Simulation summary

Formula & Symmetry & System & Functional & Result \\
\hline
LiC & Immm & - & DFT-PBE & maximum distance from Li to its first-shell neighbors 2.567 Å \\
Pd$_{7}$Pt$_{7}$Li$_{2}$ & Cm & -0.8% biaxial strain in the (010) plane & DFT-PBE & maximum distance from Li to its first-shell neighbors 2.782 Å; perpendicular strain ε$_{⊥}$ along the (010) normal 0.737 % \\
Li$_{2}$N$_{2}$S$_{3}$O$_{3}$ & C2 & +1% uniaxial strain along [100] & DFT (LDA) & maximum distance from Li to its first-shell neighbors 2.243 Å; average transverse strain -0.226 % \\
beta-lithium gallium oxide & - & - & DFT-PBE & maximum distance from Li to its first-shell neighbors 2.007 Å \\
Li$_{6}$F$_{5}$Br & P2/m & at 4 GPa & DFT-PBE & maximum distance from Li to its first-shell neighbors 2.257 Å; ΔV/V$_{0}$ -8.744 % \\
LiNa$_{5}$S$_{6}$ & Amm2 & - & DFT-PBE & maximum distance from Li to its first-shell neighbors 2.880 Å \\
LiNa$_{7}$B$_{4}$O$_{10}$ & P1 & - & DFT-PBE & maximum distance from Li to its first-shell neighbors 2.274 Å \\
Li3Te4TaO12 & P1 & -0.75% biaxial strain in the (001) plane & DFT-PBE & maximum distance from Li to its first-shell neighbors 2.067 Å; perpendicular strain ε$_{⊥}$ along the (001) normal 0.487 % \\